Computed values

Task: estimate the r²SCAN+rVV10 result for cobalt at an interstitial site (Co_{i}) in α-Sb2Te3 (remark: a lower state may be missing; this charge state isn't settled).
Answer: Co local moment for q = +1 (PAW sphere) 1.77 μB

Task: estimate the r²SCAN with a full core hole result for the O atom (of those within 4 Å) whose 1s level changes most at an O vacancy (charge +2) in amorphous multicomponent oxide with In, Ga and Zn cations in a mole ratio of 1:3:6 (remark: such values missed their lab check; a learned potential made the glass; some sites aren't minima in HSE06; most sites include a lasting rearrangement of the glass).
Answer: 37-site mean of the normalised first moment M_1/M_0 of the O K-edge XAS (528–548 eV integration window, 1 eV broadening, calibrated against the measured ZnO peak) 538.57 eV, lowest of 37 site-resolved oxygen K-edge absorption centroids (taken from 528 to 548 eV, spectra broadened by 1 eV and calibrated to the experimental ZnO peak) 538.13 eV, center of gravity of the O K-edge absorption spectrum between 528 and 548 eV (broadened by 1 eV, calibrated against the measured peak of ZnO, highest of 37 sites) 539.08 eV, dispersion (1 s.d.) of oxygen K-edge X-ray absorption centroids across 37 sites 0.23 eV, O K-edge XAS centroid (528–548 eV, 1 eV broadening, calibrated to the measured ZnO peak), averaged over the 4 sites bonded to 2 Ga and 1 Zn 538.77 eV and O K-edge XAS centroid (528–548 eV, 1 eV broadening, calibrated to the measured ZnO peak), averaged over the 3 sites bonded to 2 Ga and 2 Zn 538.30 eV

Q: What does one-shot HSE06 on r²SCAN+rVV10 orbitals and geometries give for a free-standing (101) film of 6 cation layers cut from anatase (I41/amd) TiO2 (2×1 cell, bare, doped with 2 Ga for Ti and 1 O vacancy per 39 Å² cell, dopants in the second cation layer) (remark: not checked against measurements; the k-mesh can miss a band edge)?
A: The dopant-side surface ionization potential is 8.34 eV and the E_vac − E_VBM at the far surface is 8.42 eV.

Q: What does DFT (r2SCAN) give for the F-43m SiGe host with vanadium incorporated at 3.12% of the silicon lattice positions (7.3×10²⁰ cm⁻³) (ordered alloy, periodic dopants in charge state q = 0, undoped lattice parameters from r2SCAN, w/o SOC) (remark: not checked against measurements)?
A: The free-hole-to-acceptor ratio p/N_A is 1.

Q: What does hybrid DFT (HSE06) give for H interstitial near the nitrided SiO2/4H-SiC interface on the polar faces (0.3 Å into the amorphous SiO2 from interface 2, the C face, (000-1), of 4H-SiC against nitrided SiO2, bonded to 1 N at charge +1, bonded to 1 C at charge -1, Fermi level at the VBM of 4H-SiC, against H2 molecules) (remark: one site in one model; not checked against measurements)?
A: The formation energy (q = +1) is -1.54 eV.

Q: What does DD-PBE0 on HSE06 geometries give for Sr on Ga's site in wurtzite GaN [P63mc] (charge +1, spin 1, about Cs symmetry, nucleus: Ga with 4 N at 1.93 to 1.95 Å, 4.64 Å from the atom with the most spin, mean of 2 alike) (remark: rough, as it's sensitive to the k-mesh; the isotropic part lacks core polarization)?
A: The isotropic hyperfine parameter a(⁶⁹Ga) is -4.70 MHz and the ⁶⁹Ga anisotropic hyperfine parameter b (A∥ = a + 2b) is 1.66 MHz.

Task: estimate the DFT (r2SCAN) result for Ag [Fm-3m, no. 225] (tensile axis ∥ [100], all other σ_ij = 0) (remark: past the first instability in r2SCAN).
Answer: d(Ag–Ag) (most elongated Ag–Ag bond, tensile strain ε = 27.5%) 3.251 Å, d(Ag–Ag) (most elongated Ag–Ag bond, tensile strain ε = 30%) 3.291 Å, d(Ag–Ag) (most elongated Ag–Ag bond, tensile strain ε = 32.5%) 3.330 Å, d(Ag–Ag) (most elongated Ag–Ag bond, tensile strain ε = 35%) 3.371 Å, d(Ag–Ag) (most elongated Ag–Ag bond, tensile strain ε = 37.5%) 3.411 Å and d(Ag–Ag) (most elongated Ag–Ag bond, tensile strain ε = 40%) 3.453 Å

Task: estimate the LAK on r²SCAN geometries result for a Zn atom (bonded to 3 O; to 4 O without the defect; 2.85 Å from the defect) at an O vacancy holding one H (charge +1; as H on metal; the missing O was bonded to 1 In and 3 Zn; nearest metals Zn at 2.0 Å, Zn at 2.1 Å, In at 2.4 Å, Zn at 2.8 Å and Zn at 3.4 Å) in amorphous In-Zn-O with In:Zn = 1:3 (remark: such values missed their lab check; a learned potential made the glass).
Answer: ⁶⁷Zn quadrupolar coupling constant C_Q 53.4 MHz

Task: estimate the r²SCAN on r²SCAN+rVV10 geometries result for the reaction Si-O + H2 → Si-H + H-O of one molecule with one Si-O bond in amorphous Si44O66 cell representing SiOₓ at x = 1.5 (reaction at the bond whose TS lies lowest of those examined) (remark: barely checked against measurements; the glass is a bond-switching model; probably about 0.2 eV too low, to judge by coupled cluster on molecules).
Answer: activation energy E_a from the lowest-energy pre-reaction state at the bond 1.96 eV

Task: estimate the DFT (r2SCAN) result for the F-43m ZnTe host with arsenic incorporated at 1.56% of the tellurium lattice positions (2.8×10²⁰ cm⁻³) (r2SCAN+rVV10-optimized lattice of the undoped material, ordered uncharged dopants) (remark: the same calculation in HSE06 missed its lab check).
Answer: relative spin-orbit correction to the hole conductivity mass (host bands held rigid, equal hole density) 6 %

Task: estimate the LAK on r²SCAN geometries result for a Zn atom (bonded to 4 O; 3.82 Å from the defect) at an O vacancy holding two H (charge +2; as one H on metal and a hydroxyl; the missing O was bonded to 3 In and 1 Ga; nearest metals Ga at 1.8 Å, In at 2.2 Å, In at 2.5 Å, In at 2.8 Å and In at 3.6 Å) in amorphous multicomponent oxide with In, Ga and Zn cations in a mole ratio of 10:1:1 (remark: such values missed their lab check; a learned potential made the glass; includes a lasting rearrangement of the glass).
Answer: ⁶⁷Zn quadrupolar coupling constant C_Q 27.2 MHz

Task: estimate the PW6B95-D3(BJ)//ωB97X-D3(BJ) result for the gas-phase reaction CoCp2 + Si(OH)4 → Co(OSi(OH)3)Cp + CpH (second reactant: a molecular model of a silanol, in a model with no Si-H; surface modeled: silica) (remark: not checked against measurements; the new group bends back onto the metal, which a surface may not allow).
Answer: 298 K reaction enthalpy 65.8 kJ/mol

Task: estimate the r²SCAN+rVV10 result for a single Ge adatom on TiN(111), with a full layer of O in the places of the next N (remark: not checked against measurements; an idealized termination).
Answer: adsorption energy relative to the free atom (negative = bound) -2.996 eV

Task: estimate the r²SCAN-D4//ωB97X-D3(BJ) result for the reactant complex for gas-phase abstraction from Nb(CH3)3Cl2 by CH3 to give Nb(CH2)(CH3)2Cl2 and CH4 (in the doublet electronic state) (remark: not checked against measurements).
Answer: enthalpy minus the summed enthalpies of the isolated reactants, all at 298 K -1.2 kJ/mol

Q: What does r²SCAN+rVV10 give for a single Pb adatom on monolayer 1T-PtS2 (remark: may depend on the cell and k-mesh)?
A: The adatom–S bond length (shortest) at the lowest-barrier diffusion transition state is 2.73 Å, the adatom height at the transition state of the easiest hop, relative to the clean surface's outermost atom is 1.97 Å, the Bader charge at the transition state for the most favourable hop is 0.85 e and the absolute Hirshfeld spin moment of the adatom at the saddle point of the easiest hop is 0.30 μB.

Q: What does DFT (r2SCAN) give for an H atom (neighbours Ga at 1.67 Å (which has 3 O), Ga at 1.97 Å (4 O); nearest O at 2.50 and 2.51 Å) at an O vacancy holding one H (charge 0; as H on metal; the missing O was bonded to 3 Ga; nearest metals Ga at 1.5 Å, Ga at 1.7 Å, Ga at 2.7 Å, Ga at 2.8 Å and Ga at 3.4 Å) in amorphous form of Ga2O3 (remark: not checked against measurements; a learned potential made the glass; this form is never the stable one in HSE06)?
A: The one-third of the trace of the ¹H hyperfine tensor is 164 MHz, the smallest-magnitude principal value of the ¹H hyperfine tensor is 158 MHz, the middle eigenvalue of the ¹H hyperfine matrix (ordered by magnitude) is 160 MHz and the principal ¹H hyperfine coupling constant of greatest magnitude is 175 MHz.